According to r2SCAN meta-GGA, Janus monolayer SnSiTe2 of SnS type with Si–Te in the top sublayer and Sn–Te in the bottom sublayer (after relaxation of an initially polar structure) (remark: not checked against measurements; another form is lower than the polar one) has a lattice constant along the armchair axis of 4.874 Å, a lattice constant along the zigzag axis of 4.195 Å, a thickness between its outer atomic planes of 2.84 Å, a polar displacement of the metals along the armchair axis of 0.507 Å and an electrostatic potential step (vacuum above minus below) of -0.564 V.